First-principles data

GaAl3As2P2 (Pm) | PET-OMAD-S+D3(BJ) (machine-learned potential) | elastic Debye temperature 397.6 K
Y2TeSe2 (No. 12) | PET-MAD-S 1.6 (machine-learned potential) | elastic Debye temperature 245.6 K
In4GaPAs4 (No. 8) | MACE-MPA-0 (machine-learned potential) | elastic Debye temperature 237.3 K
Rh4Pd3PtO8 (No. 166) | MACE-MPA-0 (machine-learned potential) | elastic Debye temperature 309.4 K
Ba5CaO6 (C2/m) | MACE-MPA-0 (machine-learned potential) | elastic Debye temperature 313.7 K
HgZnSTe (Cm) | PET-MAD-S 1.6+D3(BJ) (machine-learned potential) | elastic Debye temperature 180.4 K
Ti2Cr2C3 (C2/m) | PBEsol | elastic Debye temperature 756.3 K
W5Al6 (No. 65) | EAM (force field) | elastic Debye temperature 274.6 K
Hf2PtGe2 (C2/m) | PBEsol | elastic Debye temperature 278.8 K
HfV (Pm-3m) | PET-OMat-S (machine-learned potential) | elastic Debye temperature 210.2 K
HfTaCrN3 (No. 12) | MACE-MPA-0 (machine-learned potential) | elastic Debye temperature 391.0 K
ZrSe (Cmcm) | r2SCAN | elastic Debye temperature 389.5 K
Ca2SnSiO6 (No. 12) | HSE06 | elastic Debye temperature 672.5 K
Nb4Pd5Pt (Amm2) | SevenNet-0 (machine-learned potential) | elastic Debye temperature 219.0 K
Ni6MnFe5 (No. 8) | SevenNet-0 (machine-learned potential) | elastic Debye temperature 362.1 K
ordered In0.5Ga0.5Sb (No. 26) | PET-MAD-S 1.6 (machine-learned potential) | elastic Debye temperature 217.4 K
La3Al4Ge2 (No. 12) | PBEsol | elastic Debye temperature 372.6 K
Zr6Zn5In (No. 71) | PBEsol | elastic Debye temperature 290.9 K
Ca2ScO3 (No. 71) | PBEsol | elastic Debye temperature 707.1 K
Cs4Au2Cu2TeSe2S (P1) | r2SCAN | elastic Debye temperature 105.8 K
TaPd2Au (No. 69) | HSE12s | elastic Debye temperature 293.2 K
Ti3PdAl2 (No. 65) | PBEsol | elastic Debye temperature 422.8 K
Fe5Ag3PtNi (Pmm2) | EAM (force field) | elastic Debye temperature 281.7 K
Ti3TaW4 (No. 35) | PBEsol | elastic Debye temperature 304.6 K
Ti2Zn5Si (Pbam) | PBEsol | elastic Debye temperature 471.9 K
Zn2ZrGe2 (No. 63) | PBEsol | elastic Debye temperature 352.6 K
Cs4Pd2Te3Se (No. 6) | r2SCAN | elastic Debye temperature 116.3 K
Zr2RuRh (Amm2) | PET-OMAD-S (machine-learned potential) | elastic Debye temperature 315.9 K
ordered In1.5Ga0.5S3 (No. 1) | PET-OMat-S+D3(BJ) (machine-learned potential) | elastic Debye temperature 236.7 K
KHgS (No. 12) | PBEsol | elastic Debye temperature 153.9 K
MgPbSSe (No. 10) | r2SCAN | elastic Debye temperature 273.2 K
ordered Ba0.5Sr0.5Si2 (No. 10) | PET-MAD-S 1.6 (machine-learned potential) | elastic Debye temperature 332.9 K